HSE06 on r²SCAN geometries predicts that an O atom (bonded to 4 In; 3.56 Å from the defect) at an O vacancy holding two H (charge +2; as one H on metal and a hydroxyl; the missing O was bonded to 3 In; nearest metals In at 2.0 Å, In at 2.3 Å, In at 2.7 Å, Zn at 2.8 Å and In at 3.5 Å) in amorphous oxide of In and Zn in the atomic ratio 5:1 (remark: such values missed their lab check; a learned potential made the glass) has a nuclear quadrupole coupling constant C_Q of ¹⁷O of 2.34 MHz. DFT-r2SCAN predicts that an O atom (bonded to 2 In and 2 Zn; 3.38 Å from the defect) at interstitial H (charge -1; as H on metal; nearest metals Ga at 1.6 Å, Ga at 2.9 Å, In at 3.0 Å, Zn at 3.5 Å and Ga at 3.5 Å) in amorphous In-Ga-Zn oxide (In:Ga:Zn = 3:2:1) (remark: such values missed their lab check; a learned potential made the glass; usually not the lowest form at this charge) has a nuclear quadrupole coupling constant C_Q of ¹⁷O of 2.81 MHz and an asymmetry parameter of the nuclear quadrupole interaction of 0.45. HSE06 on r²SCAN geometries gives an O atom (bonded to 1 In, 1 Ga and 1 Zn; 3.42 Å from the defect) at an O vacancy with one H 2.6 Å away (charge -1; as H on metal; the missing O was bonded to 2 In and 2 Zn; the metals nearest to the vacant site are In at 1.6 Å, In at 2.0 Å, Zn at 2.2 Å, Zn at 2.3 Å and Ga at 3.4 Å) in low-density a-InGaZnO4 (ρ = 5.24 g/cm³) (remark: such values missed their lab check; a learned potential made the glass; metals trap two of the electrons, and in HSE06 such forms are almost never as stable as charge +1) a nuclear quadrupole coupling constant C_Q of ¹⁷O of -3.69 MHz. LAK on r²SCAN geometries predicts that an O atom (bonded to 1 In and 3 Ga; 3.05 Å from the defect) at interstitial H (charge +1; as a hydroxyl; nearest metals Ga at 2.5 Å, In at 2.6 Å, Ga at 2.7 Å, In at 2.9 Å and Ga at 2.9 Å) in amorphous oxide with a metal composition of In:Ga:Zn = 2:3:1 (remark: such values missed their lab check; a learned potential made the glass) has a nuclear quadrupole coupling constant C_Q of ¹⁷O of 4.46 MHz. LAK on r²SCAN geometries gives an O atom (bonded to 3 Ga; 2.76 Å from the defect) at interstitial H (charge +1; as a hydroxyl; nearest metals Zn at 2.4 Å, Ga at 2.4 Å, Zn at 2.4 Å, Ga at 2.6 Å and Zn at 3.0 Å) in amorphous oxide of Ga and Zn in the atomic ratio 1:1 (remark: such values missed their lab check; a learned potential made the glass) a nuclear quadrupole coupling constant C_Q of ¹⁷O of 5.79 MHz. DFT-r2SCAN predicts that an O atom (bonded to 3 Ga; 2.91 Å from the defect) at an O vacancy (charge +2; the missing O was bonded to 3 Ga; nearest metals Ga at 2.1 Å, Ga at 2.1 Å, Ga at 2.2 Å, Ga at 3.1 Å and Ga at 3.1 Å) in glassy Ga2O3 (remark: such values missed their lab check; a learned potential made the glass) has a nuclear quadrupole coupling constant C_Q of ¹⁷O of 5.42 MHz and an asymmetry parameter of the nuclear quadrupole interaction of 0.29. LAK on r²SCAN geometries gives an O atom (bonded to 1 Ga and 3 Zn; 3.23 Å from the defect) at an O vacancy (charge 0; the missing O was bonded to 2 Ga and 1 Zn; nearest metals Zn at 1.5 Å, Ga at 1.9 Å, Ga at 2.4 Å, Zn at 3.2 Å and Zn at 3.4 Å) in amorphous oxide of Ga and Zn in the atomic ratio 1:2 (remark: such values missed their lab check; a learned potential made the glass) a nuclear quadrupole coupling constant C_Q of ¹⁷O of -1.87 MHz. LAK on r²SCAN geometries predicts that an O atom (bonded to 2 In and 1 Zn; 3.95 Å from the defect) at interstitial H (charge -1; as a hydroxyl; nearest metals In at 2.6 Å, In at 2.7 Å, Ga at 2.7 Å, In at 2.8 Å and In at 3.0 Å) in amorphous oxide with a metal composition of In:Ga:Zn = 2:1:2 (remark: such values missed their lab check; a learned potential made the glass; it may ionize in a larger cell; metals trap two of the electrons, and in HSE06 such forms are almost never as stable as charge +1; includes a lasting rearrangement of the glass) has a nuclear quadrupole coupling constant C_Q of ¹⁷O of 4.41 MHz. HSE06 on r²SCAN geometries gives an O atom (bonded to 1 Ga and 2 Zn; 3.28 Å from the defect) at interstitial H (charge -1; as H on metal; nearest metals Zn at 1.7 Å, Ga at 1.9 Å, Zn at 2.1 Å, Ga at 2.4 Å and Zn at 2.9 Å) in amorphous oxide with a metal composition of In:Ga:Zn = 1:3:6 (remark: such values missed their lab check; a learned potential made the glass; usually not the lowest form at this charge) a nuclear quadrupole coupling constant C_Q of ¹⁷O of 4.13 MHz. HSE06 on r²SCAN geometries gives an O atom (bonded to 2 In and 1 Ga; to 3 In and 1 Ga without the defect; 3.53 Å from the defect) at interstitial H (charge -1; as a hydroxyl; nearest metals Ga at 2.5 Å, In at 2.6 Å, In at 2.7 Å, Ga at 2.8 Å and In at 3.5 Å) in amorphous oxide of In and Ga in the atomic ratio 2:1 (remark: such values missed their lab check; a learned potential made the glass; it may ionize in a larger cell; metals trap two of the electrons, and in HSE06 such forms are almost never as stable as charge +1) a nuclear quadrupole coupling constant C_Q of ¹⁷O of 5.80 MHz. LAK on r²SCAN geometries predicts that an O atom (neighbours Zn at 1.89 Å (which has 4 O), Zn at 1.94 Å (3 O), In at 2.08 Å (5 O); 2.73 Å from the defect) at an O vacancy with one H 3.0 Å away (charge -1; as H on metal; the missing O was bonded to 1 In and 3 Zn; the metals nearest to the vacant site are Zn at 1.4 Å, Zn at 1.5 Å, In at 2.1 Å, Zn at 2.5 Å and Zn at 3.2 Å) in amorphous oxide of In and Zn in the atomic ratio 1:3 (remark: such values missed their lab check; a learned potential made the glass; it may ionize in a larger cell; metals trap two of the electrons, and in HSE06 such forms are almost never as stable as charge +1) has a nuclear quadrupole coupling constant C_Q of ¹⁷O of 4.18 MHz and an asymmetry parameter of the nuclear quadrupole interaction of 0.50. DFT-r2SCAN gives an O atom (bonded to 1 In and 2 Ga; 3.99 Å from the defect) (the higher in coupling of 2 such) at interstitial H (charge +1; as a hydroxyl; nearest metals Ga at 2.4 Å, Ga at 2.6 Å, Ga at 2.7 Å, In at 2.8 Å and In at 2.9 Å) in amorphous oxide of In and Ga in the atomic ratio 1:5 (remark: such values missed their lab check; a learned potential made the glass) a nuclear quadrupole coupling constant C_Q of ¹⁷O of 5.51 MHz and an asymmetry parameter of the nuclear quadrupole interaction of 0.25. DFT-r2SCAN gives an O atom (bonded to 3 In and 1 Ga; 3.14 Å from the defect) at an O vacancy with one H 2.5 Å away (charge -1; as H on metal; the missing O was bonded to 3 In; the metals nearest to the vacant site are In at 1.6 Å, In at 1.9 Å, In at 2.2 Å, Ga at 3.2 Å and In at 3.5 Å) in amorphous oxide of In and Ga in the atomic ratio 1:1 (remark: such values missed their lab check; a learned potential made the glass; metals trap two of the electrons, and in HSE06 such forms are almost never as stable as charge +1) a nuclear quadrupole coupling constant C_Q of ¹⁷O of 3.23 MHz and an asymmetry parameter of the nuclear quadrupole interaction of 0.52. LAK on r²SCAN geometries predicts that an O atom (bonded to 3 In; to 4 In without the defect; 2.30 Å from the defect) at an O vacancy (charge +2; the missing O was bonded to 3 In; nearest metals In at 2.1 Å, In at 2.5 Å, In at 2.8 Å, Zn at 3.0 Å and Zn at 3.3 Å) in amorphous oxide of In and Zn in the atomic ratio 2:1 (remark: such values missed their lab check; a learned potential made the glass; includes a lasting rearrangement of the glass) has a nuclear quadrupole coupling constant C_Q of ¹⁷O of 3.10 MHz. HSE06 on r²SCAN geometries predicts that an O atom (bonded to 3 Ga and 1 Zn; 2.63 Å from the defect) at an O vacancy holding one H (charge +1; as H on metal; the missing O was bonded to 3 Ga; nearest metals Ga at 1.7 Å, Ga at 2.1 Å, Ga at 3.0 Å, Ga at 3.0 Å and Zn at 3.1 Å) in amorphous oxide of Ga and Zn in the atomic ratio 2:1 (remark: such values missed their lab check; a learned potential made the glass) has a nuclear quadrupole coupling constant C_Q of ¹⁷O of -2.79 MHz. LAK on r²SCAN geometries predicts that an O atom (bonded to 2 Ga and 1 Zn; 3.39 Å from the defect) at interstitial H (charge -1; as H on metal; nearest metals Ga at 1.6 Å, Zn at 1.9 Å, Ga at 3.0 Å, Ga at 3.2 Å and Ga at 3.2 Å) in amorphous oxide of Ga and Zn in the atomic ratio 5:1 (remark: such values missed their lab check; a learned potential made the glass; usually not the lowest form at this charge) has a nuclear quadrupole coupling constant C_Q of ¹⁷O of 5.48 MHz.